DFT results

Formula & Space group & Case & Theory & Remark & Result \\
\hline
zircon (ZrSiO4) & - & La replacing Zr (La_Zr), charge 0, spin 1/2, about C1 symmetry, nucleus: Zr with 8 O at 2.05 to 2.31 Å, 2.11 Å from the atom with the most spin & r²SCAN on HSE06 geometries & the defect's images may have set the spin's place & quadrupolar coupling constant of ⁹¹Zr -26.5 MHz; local spin population from Voronoi analysis -0.012 electrons \\
monoclinic HfO2 & P21/c & C on O's site next to W on Hf's site, charge -2, spin 1, on the O site with 4 Hf at a mean 2.20 Å, about C1 symmetry, nucleus: Hf with 6 O at 2.08 to 2.30 Å and 1 C at 2.10 Å, 3.88 Å from the atom with the most spin & HSE & hardly checked against measurements for such a metal; the isotropic part lacks core polarization & isotropic hyperfine coupling constant of ¹⁷⁷Hf 11.8 MHz; ¹⁷⁷Hf dipolar HFC A_dip (A∥ = A_iso + 2A_dip) 1.34 MHz \\
otherwise hydrogen-covered silicon (110) face & - & band of the rock of SiH2 bonded to Ge and Si (mixed with the rock of SiH3 bonded to Si; one mode per cell) at the reacting site after the step Si2H6(g) → Si2H5* + H* (at two bonded surface atoms (bare Si and bare Ge)), 1.3 nm² cell & r²SCAN+rVV10 & the product may have lower forms; less sure, as it couples to atoms that were held & participation of the named motion in the band 63 % \\
ZrN & Fm-3m & free-standing 1.07 nm diameter [110] nanowire, 24 atoms per repeat, as Zr12N12, 300 K, current along the wire & PBEsol on rescaled r²SCAN geometries & not checked against measurements; another spin state competes & ballistic conductance for a Fermi level shift of -0.2 eV 4.72 G₀; ballistic conductance for a Fermi level shift of -0.1 eV 5.79 G₀; ballistic conductance for a Fermi level shift of +0.1 eV 4.94 G₀; ballistic conductance for a Fermi level shift of +0.2 eV 4.80 G₀ \\
an As dangling bond (backed by one As, one Ga and one In) near the interface of Al2O3 on As-terminated In0.5Ga0.5As(001) & - & 1.3 Å into the In0.5Ga0.5As from interface 1, the upper As-terminated (001) face of In0.5Ga0.5As against Al2O3, total charge 0, reaction: among the atoms of As-H + HCl, a step that breaks As-H and As-H and forms H-H & RPBE & one path at one site in one model; a more direct path may be much lower; not checked against measurements & TS energy vs. isolated neutral passivated site + HCl(g) 1.76 eV \\
α-SnO & - & Y replacing Sn (Y_Sn), charge +1, atom: O with 1 Y at 2.21 Å and 3 Sn at 2.21 to 2.26 Å, 2.2 Å from the defect & PBEsol ΔSCF on r²SCAN geometries & such values missed their lab check & change in oxygen 1s binding energy from its perfect-crystal value 0.21 eV \\
Zn2SnO4 (P4122) with 3.12% of the Zn atoms replaced by Ce (7.7×10²⁰ cm⁻³) & - & periodic array of neutral dopants, site beside 4 O, at the undoped r2SCAN lattice, no spin-orbit coupling & TASK on r²SCAN geometries & not checked against measurements; the relaxation didn't fully converge & dopant-induced VB edge shift (host-core reference) -0.039 eV; unfolded weight at the valence band edge Ev 97 %; proportion of the VBM wavefunction residing on Ce 0.1 %; exchange splitting of the valence band maximum (minority minus majority spin) 0.000 eV; energy shift of the bottom of the conduction band on doping, with the cores of the host atoms lined up 0.014 eV; unfolded spectral weight of the conduction band minimum 96 % \\
H3PO4-induced splitting of Si(OH)F2-OSiH3 (SiO2 model cluster) at its Si–O bond under aqueous conditions & - & 6 further explicit waters, etchant at 1 mol/L, associative path & ωB97M-V/SMD//B3LYP-D4 & this method missed its lab check & G_rel of the reactant complex (RC) at 25 °C, with the infinitely separated reactants set to zero 15.8 kJ/mol; ΔG‡(TS1) vs. separated reactants (Si–O formation, 25 °C) 26.6 kJ/mol; ΔG(INT1, adduct) at 25 °C relative to separated reactants 22.5 kJ/mol; Gibbs energy ΔG of the 2nd intermediate (addition complex) relative to the infinitely separated reactants at 25 °C 57.3 kJ/mol; Gibbs energy ΔG of the post-reactive complex relative to the reactants at infinite separation (25 °C) 36.5 kJ/mol \\